Simulation summary

| Formula | Space group | Case | Theory | Result | experiment |
|---|---|---|---|---|---|
| silicon carbide | #156 | (11-20) biaxial strain, ε = -1% | PBEsol | mean electron mass 0.35 electron masses | unstrained SiC (phase not stated): electron mass = 0.6 m_e |
| Sr2HfNiO6 | #123 | -2.25% biaxial strain parallel to (110), zero out-of-plane strain | r2SCAN | net moment 0.01 μB per atom | - |